First-principles data

α-Si₃N₄ in P31c, No. 159, Mn interstitial defect (Mnᵢ) by DD-RSH-CAM (remark: a lower state may be missing; less sure for a partly filled d or f shell; this method missed its lab check) => (-/2-) charge transition level above the VBM 5.96 eV, (-/2-) charge transition level below the CBM 1.30 eV
cubic diamond (C), divacancy (V2) (V(C)–V(C)), net spin 1 μB at charge +1 and 2 μB at charge 0 by HISS (remark: the spin is unsure; this method missed its lab check) => (+/0) charge transition level above the VBM 0.88 eV, (+/0) charge transition level below the CBM 5.14 eV
rhombohedral Bi₂Se₃, O interstitial defect (Oᵢ) by DD-RSH-CAM (remark: a lower state may be missing; spin-orbit coupling matters here, and is left out; a charge may not be stable; this method missed its lab check) => (0/2-) charge transition level above the VBM 0.47 eV, (0/2-) charge transition level below the CBM 0.28 eV
alpha-Ge, Au substitutional (Au(Ge)), in its lowest form at each charge by DFT-r2SCAN (remark: the spin is unsure) => (0/-) charge transition level above the VBM 0.16 eV, pressure coefficient of the (0/-1) charge transition level with respect to the valence band edge -3 meV/GPa, ∂(E_CBM − ε(0/-1))/∂P 50 meV/GPa; vs experiment: Ge (Fd-3m): defect level above the valence band = 0.15 eV (for Au, first acceptor level)
β-Ga2O3 in C2/m, vacancy of Ga next to interstitial H, on the Ga site with 4 O neighbours at a mean 1.84 Å, net spin 1 μB at charge -1 and 0 μB at charge -2, in a metastable form at charge -1 by DFT-r2SCAN (remark: this method missed its lab check) => (-/2-) charge transition level above the VBM 0.77 eV, (-/2-) charge transition level below the CBM 2.25 eV
InGaZnO₄ in P2/m, No. 10, Si-N pair (Si(Ga)–N(O)), with its cations ordered, on the O site with 2 Ga + 2 Zn neighbours at a mean 2.03 Å, net spin 0 μB at charge +2 and 1 μB at charge +1, in a metastable form at charge +2 by DD-r2SCAN => (2+/+) charge transition level above the VBM 0.36 eV, (2+/+) charge transition level below the CBM 3.72 eV
zinc-blende ZnS, Fe interstitial defect (Feᵢ) by DD-RSH-CAM (remark: a lower state may be missing; less sure for a partly filled d or f shell; this method missed its lab check) => (2+/+) charge transition level above the VBM 2.63 eV, (2+/+) charge transition level below the CBM 1.46 eV
alpha-Al2O3 in R-3c, Ge on Al's site, net spin 0 μB at charge +1 and 1 μB at charge 0 by DD-r2SCAN (remark: one charge is never the lowest (negative U)) => (+/0) charge transition level above the VBM 7.22 eV, (+/0) charge transition level below the CBM 2.93 eV